Computed values

compound  symmetry  case  method  result  measured
AlLuO3  Pnma  -  DFT (r2SCAN)  energy of formation -3.6 eV per atom  -
ordered In0.5Al0.5Se  C2/c  -  derived from HSE06, and from the study of doping limits (r2SCAN, against HSE06's band edges)  span between the two doping limits 0.51 eV  -
ordered ThTe0.5Se1.5  Pmn21  -  hybrid DFT (HSE06)  calculated least direct gap 0.64 eV; calculated band gap with spin-orbit coupling 0.37 eV  -
LiMgRhSn  F-43m  -  DFT (r2SCAN)  bulk modulus 98 GPa  -
FeGa3O6  P-1  -  r2SCAN+U  density 5.62 g/cm³; energy above competing phases 37 meV/atom  -
(11-21)-oriented CaCu5-type Fe5Th surface  -  -  DFT (r2SCAN)  work function 3.7 eV  -
La2Se3  Pnma  -  hybrid DFT (HSE06)  energy of formation -2.3 eV per atom  La2Se3 (cubic, I-43d): formation enthalpy = -933 kJ/mol (298 K)
(114)-oriented BNi surface  I41/amd  treated as non-magnetic  DFT (r2SCAN)  work function 5.1 eV  -
Ag16AlHg7O32RuSi7  Cmm2  -  DFT (r2SCAN)  volume 14 Å³ per atom  -
Ga2HfLiRh4  P4/mmm  -  DFT (r2SCAN)  shear modulus 89 GPa; Young's modulus 231 GPa  -
(010)-oriented ordered Ge0.5Si0.5 surface  P21  -  DFT (r2SCAN)  surface energy 1.3 J/m²  -
(110)-oriented Bi14O24W surface  P1  -  DFT (r2SCAN)  surface energy 0.2 J/m²  -
AsCaLi  Pnma  -  r2SCAN+rVV10  shear modulus 38 GPa; Young's modulus 90 GPa  -
TiFe3Co2N  P4/mmm  -  DFT (r2SCAN)  density 7.30 g/cm³; energy above competing phases 159 meV/atom; cohesive energy 5.24 eV/atom; states at Fermi level 0.54 per eV per atom  -
Cs2HgS4Sn  P21/c  -  hybrid DFT (HSE06)  calculated band gap 3.1 eV  -
zircon-type ScPO4  I41/amd  -  DFT (r2SCAN)  calculated least direct gap 5.42 eV  -
MnCrHfO7  P-3  -  r2SCAN+U+rVV10  bulk modulus 61 GPa  -
(113)-oriented Ni6PdSi surface  P4/mmm  -  DFT (r2SCAN)  work function 4.8 eV  -
Ti2TaO2N  Pmm2  -  DFT (r2SCAN)  bulk modulus 249 GPa  -
ScAuGe  F-43m  elements: metals  DFT (r2SCAN)  energy of the cheapest swap of two unlike atoms 2.23 eV  -
Si2Zr3  P63mc  treated as non-magnetic  DFT (r2SCAN)  energy of formation -0.9 eV per atom  Si2Zr3 (P4/mbm): formation enthalpy = -385 kJ/mol (298 K)
FO2V  Cc  -  hybrid DFT (HSE06)  calculated band gap 3.5 eV  -
O6Ti3V  R-3  -  DFT (r2SCAN)  shear modulus 85 GPa; Young's modulus 227 GPa  -
MnCo2NiAl4  R-3m  -  DFT (r2SCAN)  bulk modulus 160 GPa  -
In7N15Zr10  P-3m1  -  DFT (PBEsol)  calculated band gap 0.0 eV  -
AlAs2Ca3NaSe2  P21/c  -  r2SCAN+rVV10  density 3.63 g/cm³; energy above competing phases 22 meV/atom; cohesive energy 4.10 eV/atom  -
(011)-oriented Ba4Cu5Nd2O14Ta surface  Pmm2  -  DFT (r2SCAN)  surface energy 1.0 J/m²  -
Mg7Mo16O56Ru  P1  -  hybrid DFT (HSE06)  volume 16 Å³ per atom  -
C8N12P4S8  P-1  -  r2SCAN+rVV10  energy of formation 0.1 eV per atom  -
Br10Hg3Ti5  P21/m  -  rev-vdW-DF2  net moment 0.0 μB per atom  -
AlBe3N3  P-31m  -  DFT (r2SCAN)  net moment 0.0 μB per atom  -
Al2BeGa2O7  P21  -  DFT (r2SCAN)  energy of formation -2.7 eV per atom  -